DFT results

HgCdGeSe4 (I-4) was studied in r2SCAN+rVV10 shifted to the HSE06 gap, where its long-wavelength refractive index equals 2.82, its ε_inf equals 7.96, its refractive index n (λ = 589 nm) equals 3.17, its optical birefringence (λ → ∞) equals 0.062, its refractive-index anisotropy at 589 nm equals 0.055 and its threshold energy for direct absorption of 1 per micrometer equals 1.54 eV. Within r2SCAN shifted to the HSE06 gap, Rb3Nb3O6(BO3)2 (P31m) is found to have a long-wavelength refractive index of 1.98, an ε_inf of 3.92, a refractive index n (λ = 589 nm) of 2.04, an optical birefringence (λ → ∞) of 0.016, a refractive-index anisotropy at 589 nm of 0.024 and an Abbe's number of 25. Tl3Ca2US6 (C2/m) was studied in r2SCAN+rVV10 shifted to the HSE06 gap, where its long-wavelength refractive index equals 2.52, its ε_inf equals 6.33, its refractive index n (λ = 589 nm) equals 2.70, its optical birefringence (λ → ∞) equals 0.118, its refractive-index anisotropy at 589 nm equals 0.142 and its threshold energy for direct absorption of 1 per micrometer equals 2.83 eV. Th2H2TeS2 (R-3m) was studied in r2SCAN shifted to the HSE06 gap with spin–orbit coupling, where its long-wavelength refractive index equals 2.73, its ε_inf equals 7.43, its refractive index n (λ = 589 nm) equals 2.95, its optical birefringence (λ → ∞) equals 0.048, its refractive-index anisotropy at 589 nm equals 0.031 and its Abbe's number equals 9.8. RaMn2O(PO4)2 (C2) was studied in r2SCAN+U shifted to the HSE06 gap, where its long-wavelength refractive index equals 1.80, its ε_inf equals 3.23, its refractive index n (λ = 589 nm) equals 1.84, its optical birefringence (λ → ∞) equals 0.088, its refractive-index anisotropy at 589 nm equals 0.098 and its Abbe's number equals 23. La2CdO4 (C2/m) was studied in r2SCAN shifted to the HSE06 gap, where its long-wavelength refractive index equals 1.98, its ε_inf equals 3.91, its refractive index n (λ = 589 nm) equals 2.02, its optical birefringence (λ → ∞) equals 0.055, its refractive-index anisotropy at 589 nm equals 0.061 and its Abbe's number equals 30. C3H6Cl4N3O2P3 (Cmc2_1) was studied in r2SCAN+rVV10 shifted to the HSE06 gap, where its long-wavelength refractive index equals 1.67, its ε_inf equals 2.80, its refractive index n (λ = 589 nm) equals 1.69, its optical birefringence (λ → ∞) equals 0.020, its refractive-index anisotropy at 589 nm equals 0.022 and its Abbe's number equals 53. Within r2SCAN+rVV10 shifted to the HSE06 gap, MoTeSe (P-6m2) is found to have a long-wavelength refractive index of 3.85, an ε_inf of 14.8, a refractive index n (λ = 589 nm) of 4.43, an optical birefringence (λ → ∞) of 0.818, a refractive-index anisotropy at 589 nm of 0.750 and a threshold energy for direct absorption of 1 per micrometer of 1.49 eV. Ba2Ca3Sb4 (P21/c) was studied in r2SCAN+rVV10 shifted to the HSE06 gap, where its long-wavelength refractive index equals 3.31, its ε_inf equals 11.0, its refractive index n (λ = 589 nm) equals 4.19, its optical birefringence (λ → ∞) equals 0.389, its refractive-index anisotropy at 589 nm equals 1.094 and its threshold energy for direct absorption of 1 per micrometer equals 1.13 eV. K2CePd3S6 (Fmmm) was studied in r2SCAN+rVV10 shifted to the HSE06 gap, where its long-wavelength refractive index equals 2.70, its ε_inf equals 7.30, its refractive index n (λ = 589 nm) equals 3.58, its optical birefringence (λ → ∞) equals 0.255, its refractive-index anisotropy at 589 nm equals 0.859 and its threshold energy for direct absorption of 1 per micrometer equals 1.84 eV. Li14P2O3N6 (P-3) was studied in r2SCAN shifted to the HSE06 gap, where its long-wavelength refractive index equals 1.84, its ε_inf equals 3.40, its refractive index n (λ = 589 nm) equals 1.88, its optical birefringence (λ → ∞) equals 0.084, its refractive-index anisotropy at 589 nm equals 0.095 and its Abbe's number equals 35. Na4SnSi2Se6 (C2) was studied in r2SCAN shifted to the HSE06 gap, where its long-wavelength refractive index equals 2.48, its ε_inf equals 6.15, its refractive index n (λ = 589 nm) equals 2.73, its optical birefringence (λ → ∞) equals 0.152, its refractive-index anisotropy at 589 nm equals 0.182 and its threshold energy for direct absorption of 1 per micrometer equals 2.56 eV. Within r2SCAN+rVV10 shifted to the HSE06 gap, SiH2ClF (Cmc21) is found to have a long-wavelength refractive index of 1.55, an ε_inf of 2.42, a refractive index n (λ = 589 nm) of 1.57, an optical birefringence (λ → ∞) of 0.113, a refractive-index anisotropy at 589 nm of 0.121 and an Abbe's number of 54. Li(H2SeO3)(HSeO3) (Pc) was studied in r2SCAN shifted to the HSE06 gap, where its long-wavelength refractive index equals 1.77, its ε_inf equals 3.13, its refractive index n (λ = 589 nm) equals 1.79, its optical birefringence (λ → ∞) equals 0.048, its refractive-index anisotropy at 589 nm equals 0.053 and its Abbe's number equals 42. HfZrO4 (P4/nbm) was studied in r2SCAN shifted to the HSE06 gap, where its long-wavelength refractive index equals 2.14, its ε_inf equals 4.59, its refractive index n (λ = 589 nm) equals 2.18, its optical birefringence (λ → ∞) equals 0.039, its refractive-index anisotropy at 589 nm equals 0.042 and its Abbe's number equals 44. Within r2SCAN shifted to the HSE06 gap, Bi3ReO8 (I2_13) is found to have a long-wavelength refractive index of 2.18, an ε_inf of 4.75, a refractive index n (λ = 589 nm) of 2.25, an Abbe's number of 22, a threshold energy for direct absorption of 1 per micrometer of 3.94 eV and a calculated absorption onset energy minus bandgap of 0.08 eV. Within r2SCAN shifted to the HSE06 gap, SiP2O7 (P21/c) is found to have a long-wavelength refractive index of 1.68, an ε_inf of 2.82, a refractive index n (λ = 589 nm) of 1.69, an optical birefringence (λ → ∞) of 0.011, a refractive-index anisotropy at 589 nm of 0.012 and an Abbe's number of 97. Within r2SCAN+U+rVV10 shifted to the HSE06 gap, NH4Ti(C2O4)2·2H2O (P6_422) is found to have a long-wavelength refractive index of 1.63, an ε_inf of 2.65, a refractive index n (λ = 589 nm) of 1.68, an optical birefringence (λ → ∞) of 0.033, a refractive-index anisotropy at 589 nm of 0.010 and an Abbe's number of 9.0. Rb5GeP3 (Pnma) was studied in r2SCAN+rVV10 shifted to the HSE06 gap, where its long-wavelength refractive index equals 2.39, its ε_inf equals 5.72, its refractive index n (λ = 589 nm) equals 2.87, its optical birefringence (λ → ∞) equals 0.464, its refractive-index anisotropy at 589 nm equals 0.917 and its threshold energy for direct absorption of 1 per micrometer equals 1.72 eV. Within r2SCAN+rVV10 shifted to the HSE06 gap, NaBaNpBr6 (P-31c) is found to have a long-wavelength refractive index of 1.72, an ε_inf of 2.97, a refractive index n (λ = 589 nm) of 1.75, an optical birefringence (λ → ∞) of 0.025, a refractive-index anisotropy at 589 nm of 0.030 and an Abbe's number of 37. Rb7O2BrCl2 (Imm2) was studied in r2SCAN+rVV10 shifted to the HSE06 gap, where its long-wavelength refractive index equals 1.63, its ε_inf equals 2.64, its refractive index n (λ = 589 nm) equals 1.71, its optical birefringence (λ → ∞) equals 0.019, its refractive-index anisotropy at 589 nm equals 0.035 and its threshold energy for direct absorption of 1 per micrometer equals 2.30 eV. CH4MoN2O4 (P2/c) was studied in r2SCAN+rVV10 shifted to the HSE06 gap, where its long-wavelength refractive index equals 1.89, its ε_inf equals 3.57, its refractive index n (λ = 589 nm) equals 1.94, its optical birefringence (λ → ∞) equals 0.086, its refractive-index anisotropy at 589 nm equals 0.091 and its Abbe's number equals 26. Fr2GeF6 (P-3m1) was studied in r2SCAN shifted to the HSE06 gap, where its long-wavelength refractive index equals 1.52, its ε_inf equals 2.30, its refractive index n (λ = 589 nm) equals 1.53, its optical birefringence (λ → ∞) equals 0.008, its refractive-index anisotropy at 589 nm equals 0.008 and its Abbe's number equals 92. CsAuCl2 (P6_3/mmc) was studied in r2SCAN+rVV10 shifted to the HSE06 gap, where its long-wavelength refractive index equals 1.56, its ε_inf equals 2.43, its refractive index n (λ = 589 nm) equals 1.58, its optical birefringence (λ → ∞) equals 0.143, its refractive-index anisotropy at 589 nm equals 0.153 and its Abbe's number equals 37.